DFT results

* indium(I) tetrafluoroborate (InBF₄) in Pnma: r2SCAN meta-GGA calculated Kane energy EP of the lowest direct interband transition 0.05 eV
* NaCuHfS₃ in Cmcm: r2SCAN+rVV10 calculated Kane energy EP of the lowest direct interband transition 0.28 eV
* Cs₃VSe₄ in Pnma: r2SCAN+rVV10 calculated Kane energy EP of the lowest direct interband transition 0.00 eV
* SrGa₂SbH₂ in Cm: r2SCAN meta-GGA calculated Kane energy EP of the lowest direct interband transition 13.40 eV, calculated energy of the absorption threshold above the fundamental gap 0.05 eV